* cubic yttria (space group Ia-3, cubic), (Al_Y–H_i) defect complex, charge 0, spin 1/2, on the Y site with 6 O at a mean 2.28 Å, about C1 symmetry, nucleus: O with 4 Y at 2.27 to 2.28 Å and 1 H at 2.59 Å, 2.59 Å from the atom with the most spin: r2SCAN on HSE06 geometries (remark: this charge is never the stable one; in a test radical the isotropic part was over 25% off the all-electron value) isotropic part of the ¹⁷O hyperfine tensor -14.5 MHz, A_dip(¹⁷O) (A∥ = A_iso + 2A_dip) -7.05 MHz
* alpha-quartz germania, Y_Ge center, charge +2, spin 3/2, about C1 symmetry, nucleus: O with 1 Ge at 1.83 Å and 1 Y at 2.27 Å, 2.92 Å from the atom with the most spin: DD-PBE0 on HSE06 geometries (remark: a lower, rearranged state exists; a state with opposed spins is lower; the ground state is unsure) isotropic part of the ¹⁷O hyperfine tensor -16.6 MHz, A_dip(¹⁷O) (A∥ = A_iso + 2A_dip) -44.8 MHz, ¹⁷O quadrupole coupling constant -14.8 MHz, spin-up minus spin-down electron count in the atom's Voronoi cell 0.916 electrons
* rutile titanium dioxide, Ru_Ti center, charge 0, spin 1, about D2h symmetry, nucleus: O with 2 Ti at 1.91 to 1.97 Å and 1 Ru at 2.00 Å, 2.0 Å from the atom with the most spin, mean of 4 alike: DD-PBE0 on HSE06 geometries isotropic part of the ¹⁷O hyperfine tensor -1.34 MHz, A_dip(¹⁷O) (A∥ = A_iso + 2A_dip) -4.89 MHz, ¹⁷O quadrupole coupling constant -3.72 MHz, spin-up minus spin-down electron count in the atom's Voronoi cell 0.051 electrons
* HfO2 (space group Pca21), Ti on Hf's site next to Zr on Hf's site, charge -1, spin 1/2, about C1 symmetry, nucleus: O with 2 Hf at 2.01 to 2.10 Å and 1 Ti at 2.11 Å, 2.11 Å from the atom with the most spin: DD-PBE0 on HSE06 geometries (remark: the electron may be partly the host's own) isotropic part of the ¹⁷O hyperfine tensor 2.99 MHz, A_dip(¹⁷O) (A∥ = A_iso + 2A_dip) -1.42 MHz, ¹⁷O quadrupole coupling constant 1.76 MHz, spin-up minus spin-down electron count in the atom's Voronoi cell 0.011 electrons
* magnesium oxide (space group Fm-3m, cubic), Zr_Mg center, charge 0, spin 1, about D4h symmetry, nucleus: O with 6 Mg at 2.09 to 2.11 Å, 4.71 Å from the atom with the most spin, mean of 8 alike: PBEsol on HSE06 geometries (remark: a mean over unlike nuclei or directions) isotropic part of the ¹⁷O hyperfine tensor -3.92 MHz, A_dip(¹⁷O) (A∥ = A_iso + 2A_dip) -0.13 MHz, ¹⁷O quadrupole coupling constant 0.15 MHz, spin-up minus spin-down electron count in the atom's Voronoi cell 0.002 electrons
* HfZrO4 (space group Pc), Al on Zr's site next to interstitial H, polar orthorhombic phase, Hf and Zr in alternate (001) planes, charge +1, spin 1/2, about C1 symmetry, nucleus: O with 1 Zr at 2.04 Å, 1 Hf at 2.11 Å and 1 O at 2.28 Å, with the most spin: HSE06 hybrid DFT (remark: a lower, rearranged state exists) isotropic part of the ¹⁷O hyperfine tensor -44.5 MHz, A_dip(¹⁷O) (A∥ = A_iso + 2A_dip) -97.8 MHz, ¹⁷O quadrupole coupling constant -10.5 MHz, asymmetry parameter η 0.28, spin-up minus spin-down electron count in the atom's Voronoi cell 0.619 electrons, s contribution to the site's PAW-sphere spin magnetisation 0.010 electrons
* beta-Ga2O3 (space group C2/m), C on O's site next to Si on Ga's site, charge 0, spin 1/2, on the Ga site with 4 O at a mean 1.84 Å and the O site with 3 Ga at a mean 1.87 Å, about C1 symmetry, nucleus: O with 1 Si at 1.67 Å and 2 Ga at 2.01 to 2.06 Å, 2.8 Å from the atom with the most spin: HSE06 hybrid DFT isotropic part of the ¹⁷O hyperfine tensor -9.39 MHz, A_dip(¹⁷O) (A∥ = A_iso + 2A_dip) -3.90 MHz, ¹⁷O quadrupole coupling constant 4.62 MHz, asymmetry parameter η 0.63, spin-up minus spin-down electron count in the atom's Voronoi cell 0.023 electrons, s contribution to the site's PAW-sphere spin magnetisation 0.001 electrons
* monoclinic zirconium dioxide, (Nb_Zr–Sr_Zr) defect complex, charge 0, spin 1/2, about C1 symmetry, nucleus: O with 1 O at 2.09 Å and 4 Zr at 2.21 to 2.48 Å, 2.09 Å from the atom with the most spin: PBEsol on HSE06 geometries (remark: this charge is never the stable one) isotropic part of the ¹⁷O hyperfine tensor -57.2 MHz, A_dip(¹⁷O) (A∥ = A_iso + 2A_dip) -64.2 MHz, ¹⁷O quadrupole coupling constant -5.88 MHz, spin-up minus spin-down electron count in the atom's Voronoi cell 0.410 electrons
* wurtzite ZnO (space group P63mc), Ag on Zn's site next to Mg on Zn's site, charge +1, spin 1, about C1 symmetry, nucleus: O with 3 Zn at 2.02 to 2.03 Å and 1 Ag at 2.13 Å, 2.13 Å from the atom with the most spin, mean of 2 alike: r2SCAN on HSE06 geometries (remark: in a test radical the isotropic part was over 25% off the all-electron value) isotropic part of the ¹⁷O hyperfine tensor -29.7 MHz, A_dip(¹⁷O) (A∥ = A_iso + 2A_dip) -22.8 MHz
* zirconium silicate (space group I41/amd, tetragonal), (P_Si–Y_Zr) defect complex, charge +1, spin 1/2, about Cs symmetry, nucleus: O with 1 Si at 1.69 Å, 1 Zr at 2.28 Å and 1 Y at 2.50 Å, with the most spin: HSE06 hybrid DFT isotropic part of the ¹⁷O hyperfine tensor -45.4 MHz, A_dip(¹⁷O) (A∥ = A_iso + 2A_dip) -112 MHz, ¹⁷O quadrupole coupling constant -12.4 MHz, asymmetry parameter η 0.58, spin-up minus spin-down electron count in the atom's Voronoi cell 0.739 electrons, s contribution to the site's PAW-sphere spin magnetisation 0.011 electrons
* zircon-type hafnium silicate, (P_Si–Ti_Hf) defect complex, charge -2, spin 1/2, about C1 symmetry, nucleus: O with 1 Si at 1.62 Å, 1 Ti at 2.11 Å and 1 Hf at 2.21 Å, 2.11 Å from the atom with the most spin: r2SCAN on HSE06 geometries (remark: in a test radical the isotropic part was over 25% off the all-electron value) isotropic part of the ¹⁷O hyperfine tensor 2.23 MHz, A_dip(¹⁷O) (A∥ = A_iso + 2A_dip) -1.01 MHz
* carbon (space group Fd-3m, cubic), (Mg_C–O_C) defect complex, charge -1, spin 1/2, about Cs symmetry, nucleus: O with 2 C at 1.42 Å and 1 Mg at 1.75 Å, part of the defect, 2.06 Å from the atom with the most spin: r2SCAN on HSE06 geometries (remark: in a test radical the isotropic part was over 25% off the all-electron value) isotropic part of the ¹⁷O hyperfine tensor -196 MHz, A_dip(¹⁷O) (A∥ = A_iso + 2A_dip) -12.6 MHz